## orthorhombic SrPbZr2O6 (space group Pmm2, #25)
DFT (PBEsol) results
formation energy: -3.12 eV/atom

## orthorhombic MnCu7Sb4 (space group Amm2, #38)
DFT (PBEsol) results
remark: doubtful: it includes the strain energy of another functional's geometry
formation energy: 0.03 eV/atom

## orthorhombic PbGeO2 (space group Cmc21, #36)
DFT (r2SCAN) results
remark: doubtful: it includes the strain energy of another functional's geometry
formation energy: -1.13 eV/atom

## tetragonal ordered Mg0.5Hg0.5S0.25Se0.25Te0.5 (space group P4mm, #99)
MACE-MPA-0 (machine-learned potential) results
remark: doubtful: it includes the strain energy of another functional's geometry
formation energy: -0.48 eV/atom

## cubic Ag2NiSn (space group Fm-3m, #225)
DFT-LDA results
formation energy: 0.20 eV/atom

## trigonal Cu2Al3 (space group P-3m1, #164)
PET-OMat-S (machine-learned potential) results
formation energy: -0.17 eV/atom

## trigonal Pb3Ge5 (space group P3m1, #156)
DFT (PBEsol) results
formation energy: 0.23 eV/atom

## trigonal ordered HgS0.625Se0.375 (space group P3m1, #156)
vdW-DF-cx results
remark: doubtful: it includes the strain energy of another functional's geometry
formation energy: -0.30 eV/atom

## Pb5S3Se2 (space group R-3m)
DFT (PBEsol) results
formation energy: -0.54 eV/atom

## tetragonal KGaO2 (space group P4/mmm, #123)
rev-vdW-DF2 results
formation energy: -1.49 eV/atom

## monoclinic Pb3Sn2S5 (space group C2/m, #12)
PET-MAD-S 1.6 (machine-learned potential) results
formation energy: -0.59 eV/atom

## Sr3HfTi2O9 (space group P-3m1)
DFT-LDA results
remark: doubtful: it includes the strain energy of another functional's geometry
formation energy: -3.57 eV/atom

## hexagonal MoTaSe4 (space group P-6m2, #187)
rev-vdW-DF2 results
formation energy: -0.73 eV/atom

## cubic ordered Hf0.75Zr0.25N (space group Pm-3m, #221)
MACE-MPA-0 (machine-learned potential) results
formation energy: -1.80 eV/atom

## cubic NaBaTiBiO6 (space group F-43m, #216)
DFT (PBE) results
formation energy: -2.04 eV/atom

## NaCa4AsO3 (space group P-6m2)
MACE-MPA-0 (machine-learned potential) results
formation energy: -1.94 eV/atom

## orthorhombic ordered SnW0.5Mo0.5Se4 (space group Imm2, #44)
SevenNet-0 (machine-learned potential) results
remark: doubtful: it includes the strain energy of another functional's geometry
formation energy: -0.36 eV/atom

## rhombohedral Hf2Zr2N3 (space group R3m, #160)
optB88-vdW results
remark: doubtful: it includes the strain energy of another functional's geometry
formation energy: -1.68 eV/atom

## parkerite-type Ni3Bi2S2
DFT (r2SCAN) results
remark: doubtful: it includes the strain energy of another functional's geometry
formation energy: -0.33 eV/atom

## Pb3ZrNb2O9 (space group Cm)
DFT (r2SCAN) results
remark: doubtful: it includes the strain energy of another functional's geometry
formation energy: -2.33 eV/atom

## Ga3P2As (space group I-4m2)
revPBE results
formation energy: -0.39 eV/atom

## monoclinic In2GaAl3As6 (space group Cm, #8)
DFT-LDA results
remark: doubtful: it includes the strain energy of another functional's geometry
formation energy: -0.33 eV/atom

## orthorhombic FeGeSi3 (space group Pnma, #62)
DFT (PBE) results
formation energy: 0.14 eV/atom

## monoclinic NiP2
DFT (PBEsol) results
formation energy: -0.43 eV/atom
measured: formation enthalpy = -30.9 kcal/mol (298 K)

## orthorhombic ordered WS1.5Se0.5 (space group Pmc21, #26)
DFT-LDA results
remark: doubtful: it includes the strain energy of another functional's geometry
formation energy: -0.96 eV/atom

## monoclinic ordered In0.25Ga0.5Al0.25P (space group Pm, #6)
DFT (PBE) results
formation energy: -0.41 eV/atom

## rhombohedral Nb2CTi (space group R-3m, #166)
SevenNet-0 (machine-learned potential) results
formation energy: -0.40 eV/atom

## rhombohedral ordered Hg0.5Zn0.5S0.5Te0.5 (space group R3m, #160)
optB86b-vdW results
remark: doubtful: it includes the strain energy of another functional's geometry
formation energy: -0.28 eV/atom

## orthorhombic Hf2TiCN2 (space group Imm2, #44)
PET-OMat-S (machine-learned potential) results
formation energy: -1.54 eV/atom

## trigonal InAuSb2 (space group P3m1, #156)
DFT (PBEsol) results
formation energy: 0.12 eV/atom

## rhombohedral Na2TeCl3Br3 (space group R3m, #160)
PET-OMAD-S+D3(BJ) (machine-learned potential) results
formation energy: -1.11 eV/atom

## orthorhombic ordered LiGaSe0.5Te1.5 (space group Fmm2, #42)
DFT (PBEsol) results
formation energy: -0.57 eV/atom